{"compound": "Cd3Mg2Se4Te", "space_group": "Imm2", "method": "SevenNet-l3i5+D3(BJ) (machine-learned potential)", "remark": "without LO-TO splitting", "top zone-centre optical mode [cm⁻¹]": 289}